| compound | symmetry | case | method | remark | result | experiment |
|---|---|---|---|---|---|---|
| Si3Ge4 | C2/m | at 1 GPa | SCAN | - | m_h* (harmonic average over directions) 0.152 m_0 | - |
| tetragonal CHN | I4mm | - | r²SCAN+D3(BJ) | doubtful | m_h* (harmonic average over directions) 2.611 m_0 | - |
| C4H6N2O4 | P-1 | at 2 gigapascals | rVV10 | doubtful | m_h* (harmonic average over directions) 3.083 m_0 | - |
| HgZn4S5 | I-4 | - | optB88-vdW | - | m_h* (harmonic average over directions) 0.322 m_0 | - |
| dolomite-type MgCdC2O6 | - | uniaxially strained by -4.5% along [11-20] | HSE06 | doubtful | m_h* (harmonic average over directions) 2.486 m_0 | - |
| BeZn3Se4 | P-43m | -1.5% uniaxial strain along [001] | MS-B86bl | - | m_h* (harmonic average over directions) 0.389 m_0; ΔE vs. the undeformed cell 1.405 meV atom⁻¹; uniaxial stress (+ tensile, − compressive) -1.328 GPa | - |
| SrNb2S6 | P-31m | - | LDA | - | m_h* (harmonic average over directions) 0.565 m_0 | - |
| open-framework Si (Si24) | - | uniaxially strained by +0.8% along [001] | GFN1-xTB (tight binding) | - | m_h* (harmonic average over directions) 0.449 m_0; ΔE vs. the undeformed cell 0.437 meV atom⁻¹; uniaxial stress (+ tensile, − compressive) 0.738 GPa | unstrained Si (diamond, Fd-3m): hole mass 0.5 m_e (298 K) |
| SO2Cl2 | Fdd2 | at 2 gigapascals | r²SCAN+D3(BJ) | doubtful: it relaxed to a cell whose proportions differ from the given one's by over 8% | m_h* (harmonic average over directions) 3.674 m_0 | - |
| C10H15N3O8 | P1 | at 4 gigapascals | r²SCAN+D3(BJ) | doubtful | m_h* (harmonic average over directions) 4.487 m_0 | - |
| ordered Ba0.8Ca0.2Te | R-3m | - | PBEsol | - | m_h* (harmonic average over directions) 0.415 m_0 | - |
| Rb3KIn4As4H4 | R3m | - | r²SCAN | doubtful | m_h* (harmonic average over directions) 0.191 m_0 | - |
| Pb2SnCdTe4 | R-3m | - | r²SCAN | - | m_h* (harmonic average over directions) 0.243 m_0 | - |
| CsFeF6 | R-3m | - | PBEsol | - | m_h* (harmonic average over directions) 5.140 m_0; G_H 5.97 GPa; Young's modulus E in the Hill approximation 15.86 GPa; elastic stiffness coefficient c11 27.64 GPa; elastic stiffness coefficient c12 11.61 GPa; elastic stiffness coefficient c13 6.46 GPa | - |
| AgBr | P6_3mc | at 3 gigapascals | PBEsol | - | m_h* (harmonic average over directions) 0.415 m_0 | AgBr (Fm-3m) at ambient pressure: hole mass 1.1 m_e |
| zinc-blende Si0.5Sn0.5 | - | - | GLLB-SC | - | m_h* (harmonic average over directions) 0.114 m_0 | - |
| C6H11NSe5 | P1 | at 2 gigapascals | r²SCAN+D3(BJ)-ATM | doubtful | m_h* (harmonic average over directions) 2.417 m_0 | - |
| GeBiSe3 | R-3 | - | rev-vdW-DF2 | doubtful: the gap is so narrow that the bands may be inverted | m_h* (harmonic average over directions) 0.252 m_0 | - |
| S | P3221 | +1.5% biaxial strain in the (11-20) plane | r²SCAN+D3(BJ) | - | m_h* (harmonic average over directions) 1.385 m_0; ΔE vs. the undeformed cell 2.534 meV atom⁻¹; mean biaxial stress (tension positive) 1.210 GPa | - |
| Tl2CdSiS4 | I-42m | - | r²SCAN | - | m_h* (harmonic average over directions) 0.811 m_0; G_H 12.15 GPa; Young's modulus E in the Hill approximation 32.51 GPa; elastic stiffness coefficient c11 52.09 GPa; elastic stiffness coefficient c12 19.37 GPa | - |
| Al4B3As7 | Imm2 | - | TASK | - | m_h* (harmonic average over directions) 0.238 m_0 | - |
| C2H2N6O4 | P2_1/c | at 2 gigapascals | r²SCAN+D3(BJ) | doubtful: two programs disagree under rVV10 | m_h* (harmonic average over directions) 5.101 m_0 | - |
| Ag2ScTlS4 | I-4 | - | r²SCAN | - | m_h* (harmonic average over directions) 1.946 m_0 | - |
| Zn2ScPN4 | I-4 | - | r²SCAN | - | m_h* (harmonic average over directions) 1.393 m_0 | - |